First-principles data

- InAlP2 (space group P-4m2), Sr incorporated on the In sublattice (Sr_{In}): HSE (remark: not checked against measurements) zero phonon line (electron capture at charge 0) 1.88 eV, relaxation energy (electron capture at charge 0) 0.29 eV, mean phonon energy (electron capture at charge 0) 30 meV, lower bound on the Huang Rhys factor (electron capture at charge 0) 9.7, classical barrier to nonradiative capture (electron capture at charge 0) 2.19 eV, emission peak if radiative (electron capture at charge 0) 1.59 eV
- GaAl7N8 (space group Cm), Mn incorporated on the Al sublattice (Mn_{Al}), alloy with ordered site occupancy, 4b crystallographic site with 4 adjacent nitrogen atoms, 1.89 Å away on average: DD-RSH-CAM (remark: this method missed its lab check on levels) zero phonon line (electron capture at charge 0) 3.66 eV, relaxation energy (electron capture at charge 0) 0.88 eV, mean phonon energy (electron capture at charge 0) 86 meV, lower bound on the Huang Rhys factor (electron capture at charge 0) 10.2, classical barrier to nonradiative capture (electron capture at charge 0) 2.19 eV, emission peak if radiative (electron capture at charge 0) 2.78 eV
- rhombohedral BaTiO3, Bi incorporated on the Ti sublattice (Bi_{Ti}): r2SCAN with HSE06 band edges (remark: this method missed its lab check on levels) zero phonon line (electron capture at charge 0) 2.04 eV, relaxation energy (electron capture at charge 0) 0.88 eV, mean phonon energy (electron capture at charge 0) 88 meV, lower bound on the Huang Rhys factor (electron capture at charge 0) 9.9, classical barrier to nonradiative capture (electron capture at charge 0) 0.38 eV, emission width at 300 K (electron capture at charge 0) 0.68 eV
- Al2SbAs (space group P-4m2), interstitial Cr, an ordered alloy: DD-RSH-CAM (remark: a lower state may be missing; a charge may not be stable; this method missed its lab check on levels) zero phonon line (electron capture at charge +2) 1.17 eV, relaxation energy (electron capture at charge +2) 0.15 eV, mean phonon energy (electron capture at charge +2) 31 meV, lower bound on the Huang Rhys factor (electron capture at charge +2) 4.6, classical barrier to nonradiative capture (electron capture at charge +2) 1.82 eV, emission peak if radiative (electron capture at charge +2) 1.03 eV
- Mg3CdTe4 (space group P-43m), Mo incorporated on the Cd sublattice (Mo_{Cd}), chemically ordered alloy: r2SCAN+rVV10 with HSE06 band edges zero phonon line (hole capture at charge 0) 1.94 eV, relaxation energy (hole capture at charge 0) 0.21 eV, mean phonon energy (hole capture at charge 0) 29 meV, lower bound on the Huang Rhys factor (hole capture at charge 0) 7.3, classical barrier to nonradiative capture (hole capture at charge 0) 3.62 eV, emission width at 300 K (hole capture at charge 0) 0.26 eV